First-principles data

Formula  Space group  Case  Theory  Remark  Result
TiSi₃C₄  Amm2  -  GFN1-xTB (tight binding)  doubtful  orientationally averaged effective hole mass (harmonic average) 3.479 m0
MgScNO  Pbcm  pressurized to 4.5 GPa  TASK  doubtful  orientationally averaged effective hole mass (harmonic average) 0.508 m0
ZnGeO3  Pnma  -  r²SCAN+D3(BJ)  -  orientationally averaged effective hole mass (harmonic average) 3.300 m0; median energy of optical transitions 10.30 eV
Ce2HfO6  P-3m1  -3% uniaxial strain along [0001]  LDA  -  orientationally averaged effective hole mass (harmonic average) 1.589 m0; strain energy per atom 7.280 meV per atom; tension-positive uniaxial stress -6.300 GPa
CsRbCa2Bi2  P4mm  -  vdW-DF3-opt1  doubtful  orientationally averaged effective hole mass (harmonic average) 2.553 m0
PbSrSc₄O₈  P3̄1m  -  LDA  doubtful  orientationally averaged effective hole mass (harmonic average) 3.197 m0
C4H12Cl2PtS2  P21/c  at 1.5 GPa  r²SCAN+D3(BJ)  doubtful: two programs disagree under rVV10  orientationally averaged effective hole mass (harmonic average) 6.373 m0
CsRbK₂Cl₄  P2/m  -  r²SCAN  doubtful  orientationally averaged effective hole mass (harmonic average) 1.916 m0
Ba₂CaB₆O₁₂  R3̄  -  r²SCAN  -  orientationally averaged effective hole mass (harmonic average) 2.822 m0; median energy of optical transitions 12.19 eV
RuO4  C2/c  -  r²SCAN+D3(BJ)  doubtful  orientationally averaged effective hole mass (harmonic average) 4.440 m0
C5Cl3MnO5Sn  P21/c  +2% biaxial strain in the (001) plane, other dimensions held  HSE06  doubtful  orientationally averaged effective hole mass (harmonic average) 6.565 m0
orthorhombic tridymite (silica)  C222₁  -1% [100] uniaxial strain  WC  doubtful  orientationally averaged effective hole mass (harmonic average) 2.551 m0
BeLi₂F₄  I4̄2m  -  r²SCAN  -  orientationally averaged effective hole mass (harmonic average) 2.039 m0
rhombohedral potassium niobate  -  -  PBEsol  doubtful  orientationally averaged effective hole mass (harmonic average) 1.666 m0
Sr3Al3Si2VO14  P321  -  mBJ  doubtful  orientationally averaged effective hole mass (harmonic average) 3.266 m0
AlPGeS  P3m1  with the lattice vectors of AlPSiS  LDA (VWN)  -  orientationally averaged effective hole mass (harmonic average) 0.463 m0
RbNaMnH₆  F4̄3m  with the lattice vectors of KNaMnH₆  TASK  doubtful  orientationally averaged effective hole mass (harmonic average) 3.224 m0
Zr₄Rh₄Sb₃As  P4̄3m  -  r²SCAN  -  orientationally averaged effective hole mass (harmonic average) 0.381 m0
Sr₂TeI₂  P3̄m1  -  rev-vdW-DF2  -  orientationally averaged effective hole mass (harmonic average) 0.623 m0; Voigt–Reuss–Hill shear modulus 8.80 GPa; aggregate Young's modulus Y (VRH) 22.43 GPa; single-crystal elastic constant C11 34.32 GPa; single-crystal elastic constant C12 11.41 GPa
beta-acetonitrile (MeCN)  -  -  MN15-L  doubtful  orientationally averaged effective hole mass (harmonic average) 1.917 m0
C₈H₄N₂S₂  P2₁/c  pressurized to 2 GPa  SG4  -  orientationally averaged effective hole mass (harmonic average) 2.128 m0
Ba₂SrWS₆  C2/m  -  SG4  doubtful  orientationally averaged effective hole mass (harmonic average) 0.386 m0
Sr2ZrPbO6  Pmna  -  TM  doubtful  orientationally averaged effective hole mass (harmonic average) 0.824 m0
carbon diselenide (CSe₂)  Cmce  -  rVV10  -  orientationally averaged effective hole mass (harmonic average) 0.632 m0